DFT results

* wurtzite-structure Al<sub>0.67</sub>Sc<sub>0.33</sub>N with 8.33% of its cation sites occupied by Y, stress-free, one quasi-random Al28Sc16Y4N48 cell: HSE (remark: this method missed its lab check) calculated band gap (counting any defect levels) 4.4 eV
* tetragonal (P42/nmc) ZrO2 with uncompensated vacancies on 1.56% of the O sites, clamped to the polar phase's (111) plane at +2% biaxial strain, in its own lowest orientation, Zr32O63 cell: HSE06 on r2SCAN+rVV10 geometries (remark: not checked against measurements) calculated band gap (counting any defect levels) 2.3 eV